amorphous InGaZnO4 of low density (5.53 g/cm³), In atom (bonded to 5 O at 2.05 to 2.22 Å) (the lower in coupling of 2 such), defect-free, quenched sample 1 by HSE06 on r2SCAN geometries (remark: such values missed their lab check, which had only other elements; a learned potential made the glass) => C_Q(¹¹⁵In) -214 MHz